Computed values

We ran DFT-r2SCAN on the (11-20) surface of SrAuP (P63/mmc) (8.6 Å film) and found that its specific surface energy is 0.85 J m-2.
We ran PET-OMat-S (machine-learned potential) on a (100) slab of ZnCo$_2$Sc$_2$ (Immm) (9.8 Å film) and found that its specific surface energy is 1.54 J m-2.
When a (010) slab of TaCuRb$_2$Se$_4$ (Fddd) (6.9 Å film) is calculated with HISS (remark: doubtful: it includes the strain energy of another functional's geometry), the specific surface energy is 0.18 J m-2.
We ran DFT-r2SCAN on a (101) slab of Ir$_5$TiSc$_4$ (P4/mmm) (12.2 Å film) and found that its specific surface energy is 2.47 J m-2.
We ran HISS on a (100) slab of VO (P4/nmm) (9.8 Å film) (remark: doubtful: it includes the strain energy of another functional's geometry) and found that its specific surface energy is -0.38 J m-2.
We ran HISS on a (001) slab of NiTiSc (Pnma) (14.7 Å film) (remark: doubtful: it includes the strain energy of another functional's geometry) and found that its specific surface energy is 2.04 J m-2.
When a (11$\bar{2}$0) slab of Ga$_2$In$_3$As$_2$Sb$_3$ (R3m) (8.8 Å film) is calculated with DFT-r2SCAN, the specific surface energy is 0.48 J m-2.
When a (100) slab of AuRhFe$_2$ (I4/mmm) (7.6 Å film) is calculated with DFT-PBEsol, the specific surface energy is 2.26 J m-2.